Computed values

When Sm$_2$Hf$_2$O$_7$ (space group Fd$\bar{3}$m, No. 227) is calculated with DFT-r2SCAN, the modulus of rigidity (G) is 102 GPa and the elastic modulus is 259 GPa. We ran DFT-r2SCAN on Mg$_3$Nb$_6$O$_9$F$_2$ (space group P$\bar{3}$m1, No. 164) and found that its modulus of rigidity (G) is 79 GPa and its elastic modulus is 206 GPa. When rhombohedral CuScO$_2$ is calculated with DFT-r2SCAN, the modulus of rigidity (G) is 49 GPa and the elastic modulus is 134 GPa. When marcasite-type OsP2 (space group Pnnm) is calculated with DFT-r2SCAN, the modulus of rigidity (G) is 172 GPa and the elastic modulus is 410 GPa. When AlSbO$_4$ (space group P2$_1$2$_1$2, No. 18) is calculated with r2SCAN+rVV10, the modulus of rigidity (G) is 128 GPa and the elastic modulus is 323 GPa. We ran DFT-r2SCAN on α-PbO2-type MgF$_2$ and found that its modulus of rigidity (G) is 53 GPa and its elastic modulus is 136 GPa. Measurements on MgF2 (P42/mnm) find a shear modulus of 54.5 GPa (polycrystal) and a Young's modulus of 136 GPa (surface modulus of uncoated optical substrate). We ran DFT-r2SCAN on NaReN2 (space group R3m) and found that its modulus of rigidity (G) is 123 GPa and its elastic modulus is 305 GPa. When ZnBe$_2$O$_3$ (space group Cc, No. 9) is calculated with DFT-r2SCAN, the modulus of rigidity (G) is 104 GPa and the elastic modulus is 265 GPa. We ran DFT-r2SCAN on calcite-type GaBO$_3$ and found that its modulus of rigidity (G) is 117 GPa and its elastic modulus is 297 GPa. When ScGa$_5$(BO$_3$)$_6$ (space group C2, No. 5) is calculated with DFT-r2SCAN, the modulus of rigidity (G) is 109 GPa and the elastic modulus is 278 GPa. When CuGaAl (space group R-3m) is calculated with DFT-r2SCAN, the modulus of rigidity (G) is 46 GPa and the elastic modulus is 120 GPa. When LaCuZnAs$_2$ (space group P3m1, No. 156) is calculated with DFT-r2SCAN, the modulus of rigidity (G) is 20.5 GPa and the elastic modulus is 56.6 GPa. We ran DFT-r2SCAN on DyThAsS$_2$ (space group Pnma, No. 62) and found that its modulus of rigidity (G) is 36 GPa and its elastic modulus is 93 GPa. We ran DFT-r2SCAN on TaSbO5 (space group P-1) and found that its modulus of rigidity (G) is 89 GPa and its elastic modulus is 220 GPa. When A-type Y$_2$O$_3$ is calculated with DFT-r2SCAN, the modulus of rigidity (G) is 52 GPa and the elastic modulus is 140 GPa. Measurements on Y2O3 (Ia-3) find a Young's modulus of 180 GPa (ceramic, 298 K, extrapolated to zero porosity). Measurements on Y2O3 (cubic, Ia-3) find a shear modulus of 66.3 GPa. When B$_4$AsP$_3$ (space group I$\bar{4}$2m, No. 121) is calculated with DFT-r2SCAN, the modulus of rigidity (G) is 164 GPa and the elastic modulus is 368 GPa. When ZnAl$_2$Rh$_2$O$_7$ (space group P6$_3$mc, No. 186) is calculated with DFT-r2SCAN, the modulus of rigidity (G) is 90 GPa and the elastic modulus is 238 GPa. We ran DFT-r2SCAN on BaY$_2$MgO$_5$ (space group Immm, No. 71) and found that its modulus of rigidity (G) is 81 GPa and its elastic modulus is 203 GPa. When OsPS (space group P2$_1$/c, No. 14) is calculated with DFT-r2SCAN, the modulus of rigidity (G) is 134 GPa and the elastic modulus is 326 GPa. We ran DFT-r2SCAN on MgBeC (space group P4/nmm) and found that its modulus of rigidity (G) is 119 GPa and its elastic modulus is 279 GPa. When SmAlO$_3$ (space group Pnma, No. 62) is calculated with DFT-r2SCAN, the modulus of rigidity (G) is 125 GPa and the elastic modulus is 309 GPa. Measurements on SmAlO3 (Pnma) find a shear modulus of 123 GPa (perovskite, isotropic aggregate). When YTaON$_2$ (space group Cc, No. 9) is calculated with DFT-r2SCAN, the modulus of rigidity (G) is 92 GPa and the elastic modulus is 236 GPa. When double perovskite Ba$_2$YSbO$_6$ is calculated with DFT-r2SCAN, the modulus of rigidity (G) is 86 GPa and the elastic modulus is 216 GPa. When MgBe$_2$O$_3$ (space group Cmc2$_1$, No. 36) is calculated with DFT-r2SCAN, the modulus of rigidity (G) is 105 GPa and the elastic modulus is 265 GPa.